| crystal | space group | system | method | remark | binding energy to the dislocation (positive if they attract, charge 0) [eV] |
|---|---|---|---|---|---|
| cubic Si (silicon) | Fd-3m, #227 | Si-site Pb impurity at the 90-degree Shockley partial dislocation, Burgers vector 1/6⟨112⟩, line along ⟨110⟩, glide plane (111), core structure: glide set, with the double-period reconstruction, one defect per 15.4 Å of line | r2SCAN meta-GGA | this method missed its lab check | 0.62 |